First-principles data

CdPb3Se4 (space group R-3m) by r2SCAN+rVV10 → formation enthalpy -0.66 eV/atom
Ta4Y10O25 (space group Pm) by r2SCAN+rVV10 → formation enthalpy -3.70 eV/atom
Ti5Te4 (space group I4/m) by r2SCAN+rVV10 → formation enthalpy -0.80 eV/atom
Al2BeSiN4 (space group Pc) by DFT-HSE06 → formation enthalpy -1.39 eV/atom
Ta3Sb (space group Pm-3n) by DFT-r2SCAN → formation enthalpy -0.16 eV/atom
Ba2ZnSb2 (space group Ibam) by r2SCAN+rVV10 → formation enthalpy -1.07 eV/atom
Sr4BaO5 (space group R-3m) by DFT-r2SCAN → formation enthalpy -2.92 eV/atom
SnTe5 (space group C2) by r2SCAN+rVV10 → formation enthalpy -0.04 eV/atom
Th3Y (space group C2/m) by DFT-r2SCAN → formation enthalpy 0.04 eV/atom
LaS3 (space group Cmcm) by rev-vdW-DF2 → formation enthalpy -1.28 eV/atom
Pd2CsSb (space group P4/nmm) by DFT-r2SCAN → formation enthalpy -0.29 eV/atom
SrSHBr (space group P63mc) by r2SCAN+rVV10 → formation enthalpy -1.56 eV/atom
Rh6BaSi4 (space group P-6m2) by DFT-r2SCAN → formation enthalpy -0.83 eV/atom
HfRbF5 (space group P21/c) by r2SCAN+rVV10 → formation enthalpy -3.90 eV/atom
IrLa2O6 (space group P21/c) by DFT-r2SCAN → formation enthalpy -2.48 eV/atom
Hf5Ge3 (space group I4/mcm) by DFT-r2SCAN → formation enthalpy -0.68 eV/atom